DFT results

The nitrogen–copper complex (N_{O}–Cu_{i}) in alpha-Al2O3 (charge +2, spin 1, about C1 symmetry, nucleus: Al with 5 O at 1.81 to 2.03 Å, 1 N at 1.95 Å and 1 Cu at 2.26 Å, 2.26 Å from the atom with the most spin) was studied in HSE (remark: the isotropic part lacks core polarization), where its ²⁷Al isotropic hyperfine coupling constant equals -6.87 MHz and its ²⁷Al dipolar hyperfine coupling b (A∥ = a_iso + 2b) equals 0.90 MHz.